[r2SCAN + Landauer transport] H at the Σ3 (111)[1-10] symmetric tilt grain boundary (coherent twin) in fcc Ir, interstitial, 5.21 solute atoms per nm² (remark: this method missed its lab check on pure metals' clean boundaries; the solute hardly binds there; the solute's site lies off the boundary plane; may not be converged): solute contribution to the specific grain boundary resistance = 0.0292 fΩ m², resistance-area product = 0.127 fΩ m², average probability of electron reflection = 19.4 %, Landauer conductance divided by cross-sectional area = 1.525 ×10¹⁵ S/m²